4H-SiC (P63mc) doped with 7.6×10²⁰ cm⁻³ Be (1.56% of the C sublattice), periodic array of neutral dopants, site beside 4 Si (quasi-cubic), at the undoped r2SCAN lattice, site symmetry 3m; r2SCAN (remark: not checked against measurements; another form is close in energy, and other methods may prefer it); mean nearest-neighbor distance of Be: 2.039 Å; shortest nearest-neighbor distance of Be: 1.978 Å; longest nearest-neighbor distance of Be: 2.060 Å; displacement of Be from the lattice site: 0.07 Å; magnetic moment per dopant: 2 μB; mean nearest-neighbor distance of the replaced atom in the undoped host: 1.887 Å